Simulation summary

formula  system  functional  remark  E$_{min}$ of H ions to transfer E$_{d}$ (any surviving defect) [eV]  E$_{min}$ of He ions to transfer E$_{d}$ (any surviving defect) [eV]  E$_{min}$ of B ions to transfer E$_{d}$ (any surviving defect) [eV]  E$_{min}$ of F ions to transfer E$_{d}$ (any surviving defect) [eV]  E$_{min}$ of Ar ions to transfer E$_{d}$ (any surviving defect) [eV]  E$_{min}$ of As ions to transfer E$_{d}$ (any surviving defect) [eV]
AlF3  recoiling Al atom, α-AlF3 structure, bonded to 6 F, 176-atom cell at 0 K, kicked about 3° off [11-20], 38° from pointing at a bonded neighbour, on a line that passes 0.2 Å from the Al atom 4.8 Å ahead  r²SCAN molecular dynamics  not checked against measurements; from the kinematics of one head-on collision with a free atom  425  131  72.2  60.8  61.3  75.8